| Crystal | Symmetry | Case | Functional | Remark | Surface energy γ [J/m2] |
|---|---|---|---|---|---|
| monoclinic KO3Cl | P21/m | (010) surface, 8.4 Å film | revTPSS | doubtful: it includes the strain energy of another functional's geometry | 0.16 |